{"compound": "ordered Hg₀.₄Zn₀.₆Te", "space_group": "R3m, rhombohedral", "system": "(112̄0) facet, 4.4 Å film", "method": "DFT (r2SCAN)", "γ_surf [J m⁻²]": 0.17}
{"compound": "Ni₂Ge₃O₈", "space_group": "C2/m, monoclinic", "system": "(100) facet, 9.4 Å film", "method": "DFT (r2SCAN)", "γ_surf [J m⁻²]": 0.63}